Simulation summary

Crystal & Symmetry & Case & Theory & E$_{surf}$ [J m-2] \\
\hline
CaAuP & P63/mmc & (10-11) surface & r²SCAN & 0.89 \\
alpha-SrCr$_{2}$O$_{4}$ (001) & - & - & r²SCAN & 1.61 \\
orthorhombic Er$_{3}$TlS (111) & Pnma & - & r²SCAN & 1.16 \\
orthorhombic Fe$_{5}$Co (131) & Cmmm & - & r²SCAN & 2.60 \\
BaAlGe & P-6m2 & (11-22) surface & r²SCAN & 0.68 \\
cubic Al$_{8}$BiP$_{7}$ (110) & F-43m & - & r²SCAN & 0.84 \\
tetragonal Ga$_{2}$BiSb (116) & I-42d & - & r2SCAN+rVV10 & 0.65 \\
hexagonal SrSn$_{3}$O$_{4}$ (21-30) & P-62c & - & r²SCAN & 0.47 \\
cyclododecasulfur (elemental sulfur) & - & (103) surface plane & r2SCAN+rVV10 & 0.15 \\
orthorhombic Tl$_{2}$Cu$_{2}$SnTe$_{4}$ (010) & Fmm2 & - & r²SCAN & 0.17 \\
orthorhombic YWN$_{2}$ (101) & Pnma & - & r²SCAN & 2.07 \\
cubic double perovskite strontium aluminum niobate (210) & - & - & r²SCAN & 1.50 \\
chalcopyrite AgAlS2 & I-42d & (101) surface & r2SCAN+rVV10 & 0.68 \\
cubic Hf$_{2}$Mn (111) & Fd-3m & - & r²SCAN & 1.97 \\
hexagonal IrSb (11-20) & P6$_{3}$/mmc & - & r²SCAN & 1.16 \\
rhombohedral Sc$_{3}$ZrO (0001) & R3m & - & r²SCAN & 1.34 \\